Simulation summary

Task: estimate the r2SCAN result for cubic SrBa [Pm3̄m].
Answer: density ρ 3.067 g/cm^3, mean nearest-neighbour (NN) spacing 4.293 Å, unit cell dimension a 4.957 Å and average distance from the Ba site to its 8 nearest neighbors 4.293 Å